Formula & Symmetry & System & Method & Remark & Result \\
\hline
silanol-terminated SiO$_2$ (α-cristobalite, (101) face) with 4.9 single ≡Si–OH sites per nm² & - & Si atom (in a molecule with no bond to the surface; bonded to 2 N and 2 C) of intact adsorbed SiMe2(NMe2)2, adsorption density 0.61 nm⁻² & r2SCAN+rVV10 & - & minimum bond distance r$_{min}$(Si–N) 1.71 angstrom; longest Si–N bond length 1.79 angstrom; bond distance R(Si–C) 1.86 angstrom; height h above the top non-H atom of the adsorbate-free slab 3.0 angstrom \\
two-atom system of uncharged Ni and Ru in free space & - & spin treatment: unrestricted, state: lowest found & scalar-relativistic MP2 & unlike r2SCAN's & number of spin-up minus spin-down electrons with the atoms 1.4 Å apart 0.00; number of spin-up minus spin-down electrons with the atoms 1.5 Å apart 0.00; number of spin-up minus spin-down electrons with the atoms 1.6 Å apart 0.00; number of spin-up minus spin-down electrons with the atoms 1.8 Å apart 0.00 \\
amorphous gallium zinc oxide with an atomic Ga:Zn ratio of 1:5 & - & Zn atom (neighbours O at 2.01, 2.06 and 2.11 Å; nearest metal Zn at 2.92 Å; 2.1 Å from the defect) with the most spin in its sphere at an O vacancy (charge +1; the missing O was bonded to 4 Zn; nearest metals Zn at 1.8 Å, Zn at 2.1 Å, Zn at 2.3 Å, Zn at 2.5 Å and Zn at 3.4 Å) & r²SCAN & not checked against measurements; a learned potential made the glass; the isotropic part lacks core polarization; this form is never the stable one in HSE06 & a$_{iso}$(⁶⁷Zn) 298 MHz; smallest-magnitude principal value of the ⁶⁷Zn hyperfine tensor 289 MHz; principal ⁶⁷Zn HFCC (middle in magnitude) 293 MHz; principal ⁶⁷Zn HFCC (largest in magnitude) 312 MHz \\
InGaZnO$_4$ & P2/m & vacant O site adjacent to Ga-site Si, Ga and Zn ordered in rows, charge +1, C1 but nearly Cs symmetry, local vibrational mode: the 3rd highest of 4 & PBEsol at r2SCAN's lattice & its lab check passed, but had no case like this & harmonic vibrational frequency 840 cm⁻¹ \\